Simulation summary

When K6PbGeSe6 (Cm) is calculated with hybrid DFT (HSE06), the calculated band gap E_g is 2.0 eV.
We ran GW (G0W0@HSE06) on Te₂As₂S (No. 166) (at 2 GPa) and found that its calculated band gap E_g is 0.7 eV.
We ran hybrid DFT (HSE06) on CSi₇ (No. 146) and found that its calculated band gap E_g is 0.0 eV.
We ran BEEF-vdW on Rh3AsP (I212121) (+2.4% biaxial strain in the (100) plane, other dimensions held) and found that its calculated band gap E_g is 0.0 eV.
We ran hybrid DFT (HSE06) on Ca2Pd2Si (Immm) and found that its calculated band gap E_g is 0.0 eV.
When SrCu₂Te₂ (No. 69) is calculated with hybrid DFT (HSE06), the calculated band gap E_g is 1.2 eV.
When ordered In₀.₂₅Al₀.₇₅N (No. 156) (+1% uniaxial strain along [0001]) is calculated with PBEsol+D3(BJ), the calculated band gap E_g is 1.3 eV.
When InSb₃STe₅ (No. 6) is calculated with HISS, the calculated band gap E_g is 0.5 eV.
When LaSH (No. 194) is calculated with MVS, the calculated band gap E_g is 2.7 eV.
We ran DFT (r2SCAN) on BeCdZn₂S₄ (No. 160) and found that its calculated band gap E_g is 2.3 eV.
When NbAl₃ (No. 166) is calculated with hybrid DFT (HSE06), the calculated band gap E_g is 0.0 eV. As measured, NbAl3 (phase not stated) has a band gap of 0 eV (metallic, no gap).
When epsilon1-Cu₃Ge (No. 59) (+3% biaxial strain in the (010) plane, other dimensions held) is calculated with SCAN, the calculated band gap E_g is 0.0 eV.
We ran HISS+SOC on Pb₃ZnSn₂S₆ (No. 12) (on the lattice of Pb3CdSn2S6) and found that its calculated band gap E_g is 0.8 eV.
When Mg3Cu4Al (P4/mmm) (on the lattice of Mg3Rh4Al) is calculated with hybrid DFT (HSE06), the calculated band gap E_g is 0.0 eV.
We ran DFT-PBEsol on VN (No. 189) and found that its calculated band gap E_g is 0.0 eV. Experimentally, VN (NaCl type, Fm-3m) has a band gap of 0 eV (a metal, no gap).
When BiSeO (No. 139) (+2% uniaxial strain along [001]) is calculated with PBEsol+D3, the calculated band gap E_g is 0.4 eV.
We ran r2SCAN+SOC on LaTi₂MgC (No. 123) and found that its calculated band gap E_g is 0.0 eV.
When SrSnN₂ (No. 122) is calculated with hybrid DFT (HSE06), the calculated band gap E_g is 2.3 eV.
When ordered In₀.₅Al₀.₅Sb (No. 156) (+4.5% biaxial strain in the (11-20) plane) is calculated with WC, the calculated band gap E_g is 0.0 eV.
When ZrPtZnIn (Imm2) is calculated with hybrid DFT (HSE06), the calculated band gap E_g is 0.0 eV.
When ordered Sn₀.₂₅Ge₁.₇₅C (No. 156) (+0.5% uniaxial strain along [11-20]) is calculated with LAK, the calculated band gap E_g is 0.0 eV.
We ran hybrid DFT (HSE06) on MgHe₂TiF₆ (No. 225) and found that its calculated band gap E_g is 6.9 eV.
We ran HISS on K3Ag3As2 (R-3m) and found that its calculated band gap E_g is 1.9 eV.
When Nb4Ge3Sn (Pm) is calculated with HSEsol+SOC, the calculated band gap E_g is 0.0 eV.
When AgCuIn₂Se₂Te₂ (No. 5) is calculated with r2SCAN0, the calculated band gap E_g is 1.7 eV.
We ran hybrid DFT (HSE06) on CaInAlS₄ (No. 63) and found that its calculated band gap E_g is 2.5 eV.
When Hf2MoCu (Fm-3m) is calculated with sX-LDA, the calculated band gap E_g is 0.0 eV.
When HfTiAg (P4/nmm) is calculated with HISS+SOC, the calculated band gap E_g is 0.0 eV.
When NaLi2As (Fm-3m) is calculated with HSE12, the calculated band gap E_g is 2.0 eV.
When Lu₂TaNbSe₈ (No. 5) is calculated with hybrid DFT (HSE06), the calculated band gap E_g is 0.4 eV.
When Au3AgZn2 (P4/mmm) is calculated with PBEsol+SOC, the calculated band gap E_g is 0.0 eV.
We ran hybrid DFT (HSE06) on Z-phase TaCrN (+1% biaxial strain in the (100) plane, other dimensions held) and found that its calculated band gap E_g is 0.0 eV.